SiHMe3 adsorbed on α-cristobalite SiO2(101) with 4.9 Si-CH3 per nm² (molecular adsorption, coverage 0.61 nm⁻²) was studied in HSE06-D3//r2SCAN+rVV10 (remark: not checked against measurements), where its electronic adsorption energy ΔE_ads, exothermic negative equals -0.37 eV.

Si(100)-(2×1) with one NH2 and one H on each dimer (NH2 all on the same side of the row) and adsorbed H2S (molecular adsorption, coverage 0.85 nm⁻²) was studied in CCSD(T)-corrected RPA+rSE//r2SCAN+rVV10 (remark: not checked against measurements), where its electronic adsorption energy ΔE_ads, exothermic negative equals -0.30 eV.

Within ωB97M-V//r2SCAN+rVV10, InMe3 adsorbed on bare MgO(100) (coverage 0.71 per nm², intact) (remark: not checked against measurements) is found to have an electronic adsorption energy ΔE_ads, exothermic negative of -1.31 eV.

Within RPBE-D3//r2SCAN+rVV10, CH4 adsorbate on a substrate-free WS2 monolayer (molecular adsorption, coverage 0.72 nm⁻²) (remark: not checked against measurements) is found to have an electronic adsorption energy ΔE_ads, exothermic negative of -0.15 eV.

Ti(C5Me5)(OMe)3 adsorbed on hydroxylated α-Al2O3(0001), with 15.3 bridging OH per nm² (molecular adsorption, coverage 0.73 nm⁻²) was studied in r2SCAN+rVV10 (remark: not checked against measurements), where its electronic adsorption energy ΔE_ads, exothermic negative equals -1.12 eV.

Mo(321) with adsorbed CH2CHCCH was studied in RPBE//rev-vdW-DF2 (remark: the same calculation in rev-vdW-DF2 missed its lab check), where its adsorbate binding energy (negative = attractive) equals -3.68 eV and its formation energy ΔEf with respect to gaseous CH4 and H2 equals 3.44 eV.

Within HSE06-D3//r2SCAN+rVV10, AlMe2(OiPr) adsorbed on fluorinated monoclinic HfO2(-111), with 18.3 F per nm² (coverage 0.76 per nm², intact) (remark: not checked against measurements; counts from the monomer, though the vapour can be largely dimers; the surface is metastable, as it has a lower form; a bond of the surface opens) is found to have an electronic adsorption energy ΔE_ads, exothermic negative of -2.45 eV.

Within RPBE//rev-vdW-DF2, SiH3Cl adsorbed on the Si-precovered (2.6 nm⁻²), Ni/Si-terminated (111) surface of NiSi (surface cell area 1.16 nm²) (remark: the same calculation in rev-vdW-DF2 missed its lab check on clean surfaces) is found to have an adsorbate binding energy (negative = attractive) of 0.16 eV and a change in E_ads with respect to the pristine surface (positive = less strongly bound) of -0.02 eV.